Computed values

Within DFT-r2SCAN, GeW2AsSe4 [P-6] is found to have a net moment of 0.00 μB per atom.
Sr2AgAsI2 [P63/mmc] was studied in DFT-HSE06, where its computed least direct gap equals 1.32 eV and its computed band gap with spin-orbit coupling equals 1.25 eV.
YAl3S6 [P-31c] was studied in an estimate of Ce³⁺'s light (r2SCAN+U ΔSCF and a learned potential's force constants, scaled to measurement), where its estimated energy of Ce³⁺'s 5d-4f emission equals 2.80 eV.
TiFeOs2Al2(0001) [P-3m1] was studied in DFT-r2SCAN, where its work function equals 4.58 eV.
ZnAl2As2Te [Pca2_1] was studied in HSE06 with spin-orbit coupling where it matters, averaged at 300 K, over all directions, where its mean hole mass in HSE06 equals 0.62 mₑ.
Cd14SnTe16(112) [I-42m] was studied in r2SCAN+rVV10, where its surface energy equals 0.44 J/m².
α-LiFeO2-type LiInO2 was studied in DFT-PBEsol, where its energy of formation equals -1.78 eV per atom.
Within DFT-r2SCAN, Na23Nb8O32 [P1] is found to have a density of 3.81 g/cm³, an energy above competing phases of 24 meV/atom and a cohesive energy of 5.06 eV/atom.
LiZn8Al21Te40 [P-4] was studied in derived from HSE06, and from the study of doping limits (r2SCAN, against HSE06's band edges), where its span between the two doping limits equals 0.49 eV.
Ca11ZnC24 [Pm] was studied in r2SCANh, where its density equals 2.28 g/cm³ and its energy above competing phases equals 159 meV/atom.
Within DD-RSH-CAM with spin-orbit coupling, Be3ZnPo4 [P3m1] is found to have a computed excess of the least direct gap over the band gap by DD-RSH-CAM of 0.00 eV.
Ni8Al2P(114) [I4/mmm] (NSP calculation) was studied in DFT-r2SCAN, where its work function equals 4.86 eV.
A lithium-for-zinc substitution in CdZn2O3 [Cc] was studied in r2SCAN, against HSE06's band edges, where its defect's donor level, below the conduction-band bottom equals 1.59 eV, its defect's deepest level, from the nearer band edge equals 0.26 eV and its dopant acceptor level above the valence-band top equals 0.26 eV.
Ta31Sb4Se5 [P4] was studied in DFT-r2SCAN, where its mean surface energy of the equilibrium shape equals 0.65 J/m², its share of the equilibrium shape on its main form of face equals 76 %, its flatness of the equilibrium shape equals 5.73, its elongation of the equilibrium shape equals 1, its sphericity of the equilibrium shape equals 0.57 and its formation energy of a 5 nm particle equals -0.035 eV per atom.
K2MnPt9Si5 [C2] was studied in DFT-r2SCAN, where its shear modulus equals 36 GPa and its Young's modulus equals 98 GPa.
Within DFT-PBEsol, CuSb [P6_3/mmc] is found to have a shear modulus of 29 GPa and a Young's modulus of 80 GPa.